Simulation summary

rev-vdW-DF2 run on surface reaction Ta(CH3O)5(NH)(ads) + H(ads) → Ta(CH3O)4(NH)(ads) + CH3OH(ads) on N-terminated ε-TaN(10-11) (remark: this method puts whole depositions too far uphill) finished: reaction energy (each species adsorbed separately) = 0.43 eV
r²SCAN+rVV10//rev-vdW-DF2 run on reaction Al(N(CH3)2)(hfac)* → Al(N(CH3)2)* + hfac* on Al/Cu-terminated η2-CuAl(001) (axes b < c < a), hfac: hexafluoroacetylacetonate (remark: this method puts whole depositions too far uphill) finished: reaction energy (each species adsorbed separately) = 1.10 eV